Calculated properties

ScHfN2F (space group P-6m2)
functional: PET-MAD-S 1.6 (machine-learned potential)
lowest optical phonon at the zone centre (negative if imaginary): -122.7 cm⁻¹

MoTe₂, freestanding sheet, +1% biaxial strain in its plane
functional: MACE-MPA-0 (machine-learned potential)
lowest optical phonon at the zone centre (negative if imaginary): 109.8 cm⁻¹

Cs2BrI (space group P4/mmm)
functional: RPBE
lowest optical phonon at the zone centre (negative if imaginary): 18.47 cm⁻¹

In₄Al₄P₄Sb₃As (space group R3m, no. 160), +1% biaxial strain in the (0001) plane
functional: DFT-PBE
lowest optical phonon at the zone centre (negative if imaginary): 48.25 cm⁻¹

Al3As2Sb (space group P3m1)
functional: DFT-PBE
lowest optical phonon at the zone centre (negative if imaginary): 53.47 cm⁻¹

SnTe, freestanding sheet
functional: DFT-r2SCAN
lowest optical phonon at the zone centre (negative if imaginary): 45.88 cm⁻¹

tetragonal BaTiO₃ (space group P4mm, no. 99), +0.5% uniaxial strain along [001]
functional: DFT-PBEsol
lowest optical phonon at the zone centre (negative if imaginary): -104.5 cm⁻¹

Al₃P₂As (space group P3m1, no. 156), +1.5% uniaxial strain along [0001], other dimensions held
functional: GFN1-xTB (tight binding)
lowest optical phonon at the zone centre (negative if imaginary): 61.59 cm⁻¹